DFT results

r²SCAN+SOC run on CaScCu2Pb2 intermetallic (P-3m1, #164), +1.5% biaxial strain in the (0001) plane, other dimensions held (remark: doubtful) finished: elastic strain energy = 5.215 meV atom⁻¹
Stillinger-Weber (force field) run on metacinnabar (HgS), +3.6% shear strain between [110] and [001] finished: elastic strain energy = 3.018 meV atom⁻¹, shearing stress = 1.070 GPa
SCAN+rVV10 run on beryllium cadmium oxide BeCdO2 (I-42d, #122), +1% uniaxial strain along [100] finished: elastic strain energy = 0.445 meV atom⁻¹, uniaxial stress (+ tensile, − compressive) = 1.431 GPa
rigid-ion Morse (force field) run on MgAl2O4 (Cmcm), -0.5% uniaxial strain along [001] finished: elastic strain energy = 0.213 meV atom⁻¹, uniaxial stress (+ tensile, − compressive) = -1.593 GPa
DFT (PBEsol) run on scandium calcium bismuth oxide ScCa2BiO6 (R3, #146), +2.25% shear strain between [0001] and [11-20] finished: elastic strain energy = 1.442 meV atom⁻¹, shearing stress = 1.562 GPa
non-SCC DFTB (tight binding) run on orthorhombic tridymite (SiO2) (C2221, #20), +1.6% uniaxial strain along [100] finished: elastic strain energy = 0.491 meV atom⁻¹, uniaxial stress (+ tensile, − compressive) = 0.690 GPa
rVV10 run on Sn2Ge3SeTe4 (R3m, #160), -2.4% biaxial strain in the (11-20) plane finished: elastic strain energy = 8.213 meV atom⁻¹, average in-plane stress (σxx + σyy)/2 (tensile > 0) = -1.922 GPa
PET-MAD-S 1.6 (machine-learned potential) run on Sn3Ge8Si (P3m1, #156), +6.75% shear strain between [11-20] and [0001] finished: elastic strain energy = 10.30 meV atom⁻¹, shearing stress = 1.935 GPa
SCC-DFTB (tight binding) run on hexagonal diamond Si (P63/mmc), +3% shear strain between [1-100] and [0001] finished: elastic strain energy = 3.053 meV atom⁻¹, shearing stress = 1.600 GPa
PET-MAD-S 1.6+D3(BJ) (machine-learned potential) run on Li2GeSe3 (Imm2, #44), -1% biaxial strain in the (001) plane finished: elastic strain energy = 0.682 meV atom⁻¹, average in-plane stress (σxx + σyy)/2 (tensile > 0) = -0.463 GPa
DFT (PBEsol) run on cesium calcium cadmium sulfide Cs2CaCd2S4 (C2/m, #12), +2.4% uniaxial strain along [100] finished: elastic strain energy = 1.934 meV atom⁻¹, uniaxial stress (+ tensile, − compressive) = 0.901 GPa
DFT-LDA run on beta-V2O5, +2.4% uniaxial strain along [100] finished: elastic strain energy = 3.423 meV atom⁻¹, uniaxial stress (+ tensile, − compressive) = 4.464 GPa
DFT (PBEsol) run on palmierite-type Ba3Nb2O8 (R-3m), -0.8% biaxial strain in the (0001) plane finished: elastic strain energy = 0.656 meV atom⁻¹, average in-plane stress (σxx + σyy)/2 (tensile > 0) = -0.782 GPa
r²SCAN+D3(BJ)+SOC run on weberite-type La3TaO7, -0.5% uniaxial strain along [100] finished: elastic strain energy = 0.209 meV atom⁻¹, uniaxial stress (+ tensile, − compressive) = -0.896 GPa
r2SCAN meta-GGA run on Ba2HfS2Se2 (I4/mmm), +1.2% biaxial strain in the (001) plane finished: elastic strain energy = 3.516 meV atom⁻¹, average in-plane stress (σxx + σyy)/2 (tensile > 0) = 1.578 GPa
DFT (PBEsol) run on Ga7P3As3Sb (R3m, #160), +2.4% uniaxial strain along [0001] finished: elastic strain energy = 5.139 meV atom⁻¹, uniaxial stress (+ tensile, − compressive) = 2.954 GPa